DFT results

Within HSE, the F(i)-Cl(C) complex in 4H-SiC (4H polytype, charge +1, spin 1/2, on the hexagonal site of C, about C1 symmetry, nucleus: F with 1 Si at 1.75 Å, part of the defect, 2.81 Å from the atom with the most spin) is found to have a N↑ − N↓ in the atom's Voronoi cell of 0.006 electrons.

Within optB88-vdW//rev-vdW-DF2, atomic H adsorbed on Ir(211) precovered with 9.1 O per nm² (1.09 nm² cell) (remark: the same calculation in rev-vdW-DF2 missed its lab check on clean surfaces; the layer rearranges into a lower form than its reference; the search may have missed a lower arrangement of the layer) is found to have an E_form (ref. H2(g)) of -0.35 eV and a weakening of adsorption relative to the clean surface (positive if weaker) of 0.37 eV.

Within r²SCAN, intermetallic CoAl (space group Pm-3m, no. 221) ([221] tensile deformation with full transverse and shear relaxation) (remark: run without spin, though a magnetic state lies lower at the highest stress) is found to have an elastic strain energy per atom under a tensile strain of 15% of 197.1 meV atom⁻¹.

Within HISS, the S(Ge)-Al(Ge) complex in Ge (total magnetization (μB): 0 for q = +1, 1 for q = 0) (remark: such values missed their lab check) is found to have an emission FWHM at 0 K for electron capture in charge state +1 of 0.06 eV and a free-to-bound emission linewidth at 0 K (hole capture in charge state 0) of 0.07 eV.

Within optB86b-vdW, a bilayer of WSSe (Se-W-S from the bottom) on WSSe (S-W-Se from the bottom) in AbA BcB stacking (at -4% biaxial strain, sites lettered from the bottom, anions in capitals) (remark: not checked against measurements) is found to have an electrostatic potential jump from the vacuum below to the vacuum above of -20.6 mV, an interlayer shear mode of rigid layers of 14.1 cm-1, an interlayer breathing mode frequency in the rigid-layer approximation of 26.1 cm-1, an energy difference between the two topmost valence bands at K of 29 meV and a ⟨φ⟩_top − ⟨φ⟩_bottom (layer averages of the electrostatic potential at the atoms) of -17.9 mV.

A C atom (bonded to O and Co, and to O of the surface; one of 2 alike) of intact adsorbed CoCp(CO)2 on bare monoclinic HfO2(001) (coverage 0.95 per nm²) was studied in r2SCAN+rVV10 (remark: the surface is metastable, as it has a lower form; a bond of the surface opens), where its length of the C–O bond equals 1.28 Å, its length of the C–Co bond equals 1.85 Å, its C(adsorbate)-O(surface) bond distance equals 1.34 Å and its vertical position with respect to the top non-H surface atom prior to adsorption equals 0.5 Å.

the first transition state in the aqueous cleavage of the Ga-N bond of GaF2(H2O)-NHGa(OH)2(H2O) (a cluster model of GaN) by H2O2 (keeping its O-O bond) (3 further explicit waters, etchant at 1 mol/L, a path on which the metal first binds the new group; at this point: 2 Ga-O bonds form and H transfer) was studied in ωB97M-V/SMD//B3LYP-D4, where its Ga–N(leaving group) Wiberg bond index equals 0.54, its IAO net charge q(Ga) of the central atom equals 1.37 e, its intrinsic atomic orbital (IAO) charge of the departing nitrogen equals -0.94 e and its WBI(Ga–O, forming) equals 0.11.

An O atom (bonded to 1 In, 1 Ga and 1 Zn; to 1 In, 2 Ga and 1 Zn without the defect; 1.59 Å from the defect) at an O vacancy (charge +2; the missing O was bonded to 1 In, 2 Ga and 1 Zn; nearest metals In at 2.1 Å, Zn at 2.3 Å, Ga at 2.4 Å, Ga at 2.4 Å and In at 2.8 Å) in amorphous mixed oxide of indium, gallium and zinc in the atomic proportions 1:3:2 was studied in HSE06 on r2SCAN geometries (remark: such values missed their lab check; a learned potential made the glass), where its oxygen-17 quadrupolar coupling C_Q equals 4.81 MHz.